{"compound": "monoclinic CaNi5O10", "space_group": "C2/m, no. 12", "method": "r²SCAN", "net magnetization [μ_B/atom]": 0.00}
{"compound": "Ni3In2Se2 shandite", "method": "r²SCAN", "net magnetization [μ_B/atom]": 0.00}
{"compound": "TiSe2S", "space_group": "P21/m", "method": "vdW-DF-cx", "net magnetization [μ_B/atom]": 0.00}
{"compound": "hexagonal In2GeSe4", "space_group": "P6_3mc, no. 186", "method": "r2SCAN+rVV10", "net magnetization [μ_B/atom]": 0.00}
{"compound": "rhombohedral MgHf(BO3)2", "space_group": "R-3, no. 148", "method": "r2SCAN+rVV10", "net magnetization [μ_B/atom]": 0.00}
{"compound": "CaSnTe2", "space_group": "C2/m", "method": "r2SCAN+rVV10", "net magnetization [μ_B/atom]": 0.00}
{"compound": "monoclinic W5NiIr4", "space_group": "P2_1/m, no. 11", "method": "r²SCAN", "net magnetization [μ_B/atom]": 0.00}
{"compound": "trigonal CdGa20P20S", "space_group": "P3, no. 143", "method": "r2SCANh", "net magnetization [μ_B/atom]": 0.00}
{"compound": "B2 rhodium aluminide", "method": "GGA-PBEsol", "net magnetization [μ_B/atom]": 0.00}
{"compound": "cubic RuTeS", "space_group": "P2_13, no. 198", "method": "r2SCAN+rVV10", "net magnetization [μ_B/atom]": 0.00}
{"compound": "cubic WRe2Si", "space_group": "Fm-3m, no. 225", "method": "HSE", "net magnetization [μ_B/atom]": 0.00}
{"compound": "rhombohedral TlPbIn6O12", "space_group": "R-3, no. 148", "method": "r²SCAN", "net magnetization [μ_B/atom]": 0.00}